Calculated properties

Cr3W2O10 (P42nm) was studied in r2SCAN+U, where its volume equals 11 Å3/atom.

Within DFT-r2SCAN, PtCo$_{3}$ (Pmmn, orthorhombic) is found to have a volume of 12 Å3/atom.

LuTiO3 (Pnma) was studied in r2SCAN+U, where its volume equals 11 Å3/atom.

RhLa$_{3}$Se$_{2}$ (P$\bar{3}$m1, trigonal) was studied in DFT-r2SCAN, where its volume equals 28 Å3/atom.

TaF (P$\bar{1}$, triclinic) was studied in DFT-r2SCAN, where its volume equals 15 Å3/atom.

Sb$_{2}$S (P$\bar{3}$m1, trigonal) was studied in r2SCAN+D4, where its volume equals 28 Å3/atom.

Cr2Mn3 (I4/mmm) was studied in r2SCAN+rVV10, where its volume equals 13 Å3/atom.

RuMn$_{3}$TiP$_{4}$ (P2$_{1}$/m, monoclinic) was studied in r2SCAN+rVV10, where its volume equals 14 Å3/atom.

Within r2SCAN+rVV10, ZrSr$_{2}$Se$_{4}$ (P2$_{1}$/c, monoclinic) is found to have a volume of 27 Å3/atom.

Within DFT-r2SCAN, Al$_{2}$MnSi (P6$_{3}$/mmc, hexagonal) is found to have a volume of 14 Å3/atom.

Within DFT-r2SCAN, Au4Si (I-42m) (no spin) is found to have a volume of 18 Å3/atom.

CoTa$_{2}$B$_{2}$ (P4/mbm, tetragonal) was studied in DFT-PBEsol, where its volume equals 11 Å3/atom.

Li2Nb3O3 (Cm) was studied in DFT-r2SCAN, where its volume equals 11 Å3/atom.

Within r2SCAN+U, Ru2VO6 (P21/c) (no spin) is found to have a volume of 10 Å3/atom.

Within DFT-r2SCAN, Ir$_{2}$AgO$_{5}$ (Pmma, orthorhombic) is found to have a volume of 12 Å3/atom.

Sr2IrSiSe6 (P21) was studied in DFT-r2SCAN, where its volume equals 27 Å3/atom.